Crystal	Symmetry	Case	Theory	Result
Al₆Cu₆Ca	C2/m	neutral aluminum antisite on the copper site (site 1 of 2), calculated in a cell of 26 atoms	HSEsol	density of states within about 0.4 eV of the Fermi energy 0.208 states/eV per atom
Sn₃NiRu₂Sc₃	-	slab model of the (10-10) surface, ca. 13 Å thick, in the ordered crystal's own setting, outermost Sc sites occupied by Ti	HISS+SOC	WF 4.48 eV
Mo3VS3Te5	P1	W substituting for Mo (site 1 of 3), 1 in 6	hybrid DFT (HSE06)	density of states within about 0.4 eV of the Fermi energy 0.226 states/eV per atom
Ag₃Sc₂YS₆	P31m	-	hybrid DFT (HSE06)	Debye temperature from elastic constants 272.1 K